Relaxed structures from a DFT study of atomic H adsorbed on Al-terminated γ-TiAl(110) precovered with 15.3 Al per nm²

They can include metastable forms and reference structures, such as a clean host or a free molecule. Learned potentials proposed many of the starting structures, and made any amorphous part.

A slab (Al69HTi36), relaxed in rev-vdW-DF2 with the first 48 atoms held:
106
Lattice="12.1905 0 0 -4.0635 11.2331 0 0 0 25" pbc="T T F"
Al 0 1.404 6
Al 4.064 1.404 6
Al 8.127 1.404 6
Al 0 4.212 6
Al 4.064 4.212 6
Al 8.127 4.212 6
Al 0 7.021 6
Al 4.064 7.021 6
Al 8.127 7.021 6
Al 0 9.829 6
Al 4.064 9.829 6
Al 8.127 9.829 6
Ti 2.032 0 7.404
Ti 6.095 0 7.404
Ti 10.159 0 7.404
Ti 2.032 2.808 7.404
Ti 6.095 2.808 7.404
Ti 10.159 2.808 7.404
Ti -2.032 5.617 7.404
Ti 2.032 5.617 7.404
Ti 6.095 5.617 7.404
Ti -2.032 8.425 7.404
Ti 2.032 8.425 7.404
Ti 6.095 8.425 7.404
Al 0 1.404 8.808
Al 4.064 1.404 8.808
Al 8.127 1.404 8.808
Al 0 4.212 8.808
Al 4.064 4.212 8.808
Al 8.127 4.212 8.808
Al 0 7.021 8.808
Al 4.064 7.021 8.808
Al 8.127 7.021 8.808
Al 0 9.829 8.808
Al 4.064 9.829 8.808
Al 8.127 9.829 8.808
Ti 2.032 0 10.212
Ti 6.095 0 10.212
Ti 10.159 0 10.212
Ti 2.032 2.808 10.212
Ti 6.095 2.808 10.212
Ti 10.159 2.808 10.212
Ti -2.032 5.617 10.212
Ti 2.032 5.617 10.212
Ti 6.095 5.617 10.212
Ti -2.032 8.425 10.212
Ti 2.032 8.425 10.212
Ti 6.095 8.425 10.212
Al -0.005 1.409 11.607
Al 4.07 1.4 11.613
Al 8.125 1.399 11.617
Al -0.005 4.215 11.609
Al 4.067 4.208 11.611
Al 8.129 4.211 11.617
Al -0.003 7.028 11.623
Al 4.068 7.021 11.624
Al 8.127 7.03 11.628
Al 0.005 9.823 11.629
Al 4.066 9.815 11.621
Al 8.12 9.831 11.622
Ti 2.033 0.014 12.978
Ti 10.131 0.01 12.991
Ti 2.029 2.807 12.984
Ti 6.111 2.799 12.995
Ti 10.143 2.809 13.006
Ti 2.023 5.608 12.974
Ti 6.114 5.602 12.986
Ti 10.148 5.619 12.994
Ti -2.056 8.438 13.04
Ti 2.053 8.412 13.038
Ti 2.057 11.217 13.012
Ti 6.104 8.416 13.058
Al -0.005 1.435 14.363
Al 4.077 1.415 14.376
Al 8.111 1.413 14.437
Al 0.002 4.228 14.382
Al 4.058 4.2 14.375
Al -0.009 7.016 14.39
Al 4.074 6.988 14.402
Al 8.128 7.019 14.447
Al -0.002 9.825 14.44
Al 4.09 9.818 14.45
Al 8.107 9.874 14.4
Al 8.126 4.216 14.453
Al 6.098 0.011 15.84
Al 2.046 0.069 15.782
Al 10.131 0.095 15.803
Al 6.066 2.803 15.834
Al 2.035 2.854 15.831
Al 10.174 2.887 15.835
Al 2.029 5.625 15.805
Al 6.068 5.596 15.798
Al -2.01 5.656 15.831
Al -2.085 8.438 15.912
Al 2.034 8.394 15.884
Al 6.161 8.397 15.938
Al 4.07 1.401 17.3
Al -0.028 1.518 17.295
Al 4.06 4.187 17.297
Al 0.003 4.267 17.297
Al 4.091 6.899 17.278
Al -0.014 7.035 17.304
Al 4.087 9.619 17.318
Al -0.017 9.85 17.332
Al 8.105 10.069 17.252
H 4.099 10.475 18.672

A slab (Al69HTi36), relaxed in rev-vdW-DF2 with the first 48 atoms held:
106
Lattice="12.1905 0 0 -4.0635 11.2331 0 0 0 25" pbc="T T F"
Al 0 1.404 6
Al 4.064 1.404 6
Al 8.127 1.404 6
Al 0 4.212 6
Al 4.064 4.212 6
Al 8.127 4.212 6
Al 0 7.021 6
Al 4.064 7.021 6
Al 8.127 7.021 6
Al 0 9.829 6
Al 4.064 9.829 6
Al 8.127 9.829 6
Ti 2.032 0 7.404
Ti 6.095 0 7.404
Ti 10.159 0 7.404
Ti 2.032 2.808 7.404
Ti 6.095 2.808 7.404
Ti 10.159 2.808 7.404
Ti -2.032 5.617 7.404
Ti 2.032 5.617 7.404
Ti 6.095 5.617 7.404
Ti -2.032 8.425 7.404
Ti 2.032 8.425 7.404
Ti 6.095 8.425 7.404
Al 0 1.404 8.808
Al 4.064 1.404 8.808
Al 8.127 1.404 8.808
Al 0 4.212 8.808
Al 4.064 4.212 8.808
Al 8.127 4.212 8.808
Al 0 7.021 8.808
Al 4.064 7.021 8.808
Al 8.127 7.021 8.808
Al 0 9.829 8.808
Al 4.064 9.829 8.808
Al 8.127 9.829 8.808
Ti 2.032 0 10.212
Ti 6.095 0 10.212
Ti 10.159 0 10.212
Ti 2.032 2.808 10.212
Ti 6.095 2.808 10.212
Ti 10.159 2.808 10.212
Ti -2.032 5.617 10.212
Ti 2.032 5.617 10.212
Ti 6.095 5.617 10.212
Ti -2.032 8.425 10.212
Ti 2.032 8.425 10.212
Ti 6.095 8.425 10.212
Al -0.003 1.413 11.616
Al 4.069 1.399 11.619
Al 8.124 1.4 11.624
Al -0.003 4.215 11.607
Al 4.068 4.207 11.611
Al 8.125 4.213 11.62
Al -0.007 7.026 11.612
Al 4.069 7.018 11.611
Al 8.129 7.029 11.625
Al -0.001 9.828 11.628
Al 4.067 9.824 11.621
Al 8.125 9.838 11.623
Ti 2.032 0.021 12.997
Ti 10.136 0.025 13.021
Ti 2.035 2.811 13.003
Ti 6.103 2.806 13.004
Ti 10.144 2.822 13.015
Ti 2.031 5.613 12.982
Ti 6.105 5.61 13.008
Ti 10.154 5.621 12.994
Ti -2.053 8.438 13.046
Ti 2.031 8.405 12.992
Ti 6.12 8.415 13.015
Ti 2.049 11.217 13.032
Al -0.01 1.437 14.392
Al 4.088 1.405 14.393
Al 8.108 1.404 14.438
Al 0.006 4.234 14.36
Al 4.067 4.197 14.392
Al -0.007 7.005 14.359
Al 4.081 6.997 14.376
Al 8.134 7.013 14.43
Al -0.001 9.823 14.45
Al 4.091 9.788 14.396
Al 8.094 9.88 14.402
Al 8.124 4.211 14.457
Al 2.043 0.055 15.805
Al 6.075 2.788 15.844
Al 10.146 2.798 15.842
Al -1.997 5.627 15.783
Al 2.04 5.592 15.776
Al 6.081 5.555 15.832
Al 2.039 8.399 15.801
Al 6.15 0.007 15.908
Al 10.083 0.024 15.886
Al 2.061 2.812 15.854
Al 6.173 8.34 15.881
Al -2.122 8.451 15.92
Al -0.014 4.144 17.202
Al -0.022 7.142 17.218
Al -0.029 1.433 17.307
Al 4.08 1.412 17.312
Al 4.075 4.192 17.307
Al 4.099 6.927 17.3
Al 4.091 9.621 17.259
Al 0.002 9.886 17.34
Al 8.114 9.989 17.261
H 0.064 5.635 18.229

A slab (Al69HTi36), relaxed in rev-vdW-DF2 with the first 48 atoms held:
106
Lattice="12.1905 0 0 -4.0635 11.2331 0 0 0 25" pbc="T T F"
Al 0 1.404 6
Al 4.064 1.404 6
Al 8.127 1.404 6
Al 0 4.212 6
Al 4.064 4.212 6
Al 8.127 4.212 6
Al 0 7.021 6
Al 4.064 7.021 6
Al 8.127 7.021 6
Al 0 9.829 6
Al 4.064 9.829 6
Al 8.127 9.829 6
Ti 2.032 0 7.404
Ti 6.095 0 7.404
Ti 10.159 0 7.404
Ti 2.032 2.808 7.404
Ti 6.095 2.808 7.404
Ti 10.159 2.808 7.404
Ti -2.032 5.617 7.404
Ti 2.032 5.617 7.404
Ti 6.095 5.617 7.404
Ti -2.032 8.425 7.404
Ti 2.032 8.425 7.404
Ti 6.095 8.425 7.404
Al 0 1.404 8.808
Al 4.064 1.404 8.808
Al 8.127 1.404 8.808
Al 0 4.212 8.808
Al 4.064 4.212 8.808
Al 8.127 4.212 8.808
Al 0 7.021 8.808
Al 4.064 7.021 8.808
Al 8.127 7.021 8.808
Al 0 9.829 8.808
Al 4.064 9.829 8.808
Al 8.127 9.829 8.808
Ti 2.032 0 10.212
Ti 6.095 0 10.212
Ti 10.159 0 10.212
Ti 2.032 2.808 10.212
Ti 6.095 2.808 10.212
Ti 10.159 2.808 10.212
Ti -2.032 5.617 10.212
Ti 2.032 5.617 10.212
Ti 6.095 5.617 10.212
Ti -2.032 8.425 10.212
Ti 2.032 8.425 10.212
Ti 6.095 8.425 10.212
Al -0.013 1.412 11.624
Al 4.063 1.404 11.612
Al 8.125 1.401 11.613
Al -0.003 4.216 11.613
Al 4.067 4.213 11.609
Al 8.132 4.21 11.629
Al -0.003 7.023 11.617
Al 4.073 7.017 11.613
Al 8.132 7.026 11.626
Al -0.002 9.829 11.619
Al 4.071 9.828 11.621
Al 8.123 9.835 11.62
Ti 2.025 0.023 12.987
Ti 10.132 0.021 13.038
Ti 2.027 2.814 12.997
Ti 6.094 2.814 12.989
Ti 10.143 2.813 13.046
Ti -2.033 5.618 13.005
Ti 2.038 5.622 12.994
Ti 6.114 5.614 13.023
Ti -2.045 8.436 13.023
Ti 2.038 8.413 12.982
Ti 6.119 8.413 13.024
Ti 2.036 11.22 13.009
Al 8.086 1.402 14.347
Al -0.006 1.428 14.436
Al 4.088 1.412 14.383
Al 0.019 4.249 14.384
Al 4.066 4.205 14.391
Al -0.012 7.022 14.383
Al 4.075 6.995 14.387
Al 8.161 7.008 14.433
Al 0.002 9.827 14.421
Al 4.077 9.795 14.393
Al 8.121 9.849 14.38
Al 8.141 4.198 14.478
Al 2.088 0.058 15.777
Al 6.066 2.756 15.831
Al 2.079 2.868 15.81
Al 10.212 2.908 15.839
Al 6.087 5.517 15.848
Al -1.993 5.649 15.845
Al 2.039 5.609 15.847
Al 2.012 8.362 15.799
Al 10.075 0.005 15.854
Al 6.184 8.294 15.871
Al -2.069 8.43 15.893
Al 2.064 11.205 15.877
H 9.56 1.51 16.708
Al 4.085 9.567 17.241
Al 8.125 10.093 17.205
Al 4.08 1.383 17.319
Al 0.211 1.524 17.341
Al 4.086 4.162 17.315
Al 0.006 4.253 17.296
Al 4.103 6.897 17.307
Al -0.005 7.037 17.308
Al 0.012 9.821 17.324
